Within optPBE-vdW, In3AlSb4 (space group No. 2) (C2/m ordered phase, 42% dissimilar pairs) is found to have a mean density of states in a window of roughly ±0.4 eV centred on EF of 0.570 states/eV per atom. Within r²SCAN, PbNb6S16 (space group No. 38) (under an applied pressure of 1 GPa) is found to have a mean density of states in a window of roughly ±0.4 eV centred on EF of 0.286 states/eV per atom. Hf4Se7Te (space group No. 156) ((0001)-plane biaxial strain: -1.5%) was studied in TPSS, where its mean density of states in a window of roughly ±0.4 eV centred on EF equals 0.172 states/eV per atom. Within r2SCAN+D3(BJ), C10H6Br2AgI4N2 (space group P-1) is found to have a mean density of states in a window of roughly ±0.4 eV centred on EF of 0.113 states/eV per atom. SbGa5N5As (space group No. 156) was studied in r²SCAN, where its mean density of states in a window of roughly ±0.4 eV centred on EF equals 0.072 states/eV per atom. Within HSE, LaCe2Sn3Bi6 (space group C2/m) (+3% uniaxial strain along [010], other dimensions held) is found to have a mean density of states in a window of roughly ±0.4 eV centred on EF of 0.740 states/eV per atom. Within GGA-PBEsol, La2Y2PtCu3 (space group No. 25) (Pmm2 ordered phase, 75% dissimilar pairs) is found to have a mean density of states in a window of roughly ±0.4 eV centred on EF of 0.866 states/eV per atom. La3Rh4Ge4 (space group No. 71) ((001)-plane biaxial strain: +1.5%) was studied in GGA-PBEsol, where its mean density of states in a window of roughly ±0.4 eV centred on EF equals 0.602 states/eV per atom, its E_strain equals 4.698 meV per atom and its mean in-plane normal stress in the tension-positive convention equals 2.474 GPa. CrMo2O8 (space group No. 164) was studied in SCAN, where its mean density of states in a window of roughly ±0.4 eV centred on EF equals 0.299 states/eV per atom, its spin polarization near the Fermi level equals 98.59 % and its largest local magnetic moment (spin contribution) equals 2.020 μB. FePdCu2 (space group No. 119) (parallel spin alignment) was studied in r²SCAN, where its mean density of states in a window of roughly ±0.4 eV centred on EF equals 0.671 states/eV per atom, its spin polarization near the Fermi level equals -61.62 % and its largest local magnetic moment (spin contribution) equals 3.341 μB. Within GGA-PBEsol, ZrCoGe (space group No. 62) (uniaxially strained by +1% along [010]) is found to have a mean density of states in a window of roughly ±0.4 eV centred on EF of 0.730 states/eV per atom, an E_strain of 0.945 meV per atom and an axial stress under uniaxial loading (tensile positive) of 1.834 GPa. MnCdAl2 (space group No. 139) was studied in DFT-LDA, where its mean density of states in a window of roughly ±0.4 eV centred on EF equals 0.308 states/eV per atom, its largest local magnetic moment (spin contribution) equals 2.078 μB, its MAE (positive for easy axis) equals -0.028 meV per atom, its magnetocrystalline anisotropy constant K (K > 0 for an easy axis) equals -0.310 MJ/m³ and its μ_orb of the most magnetic element equals 0.035 μB. Within DFT-LDA, C20H16Br4FeS8Se8 (space group No. 2) ((010)-plane biaxial strain: -0.8%) is found to have a mean density of states in a window of roughly ±0.4 eV centred on EF of 0.118 states/eV per atom, a spin polarization near the Fermi level of -40.92 % and a largest local magnetic moment (spin contribution) of 3.488 μB. Pt6CuSb (space group No. 123) (P4/mmm ordered phase, 67% dissimilar pairs) was studied in rev-vdW-DF2 (remark: doubtful), where its mean density of states in a window of roughly ±0.4 eV centred on EF equals 0.736 states/eV per atom. Within r²SCAN, TlCuO (space group No. 11) is found to have a mean density of states in a window of roughly ±0.4 eV centred on EF of 0.135 states/eV per atom. La2Cu2O5 (space group No. 55) was studied in GGA-PBEsol, where its mean density of states in a window of roughly ±0.4 eV centred on EF equals 0.246 states/eV per atom.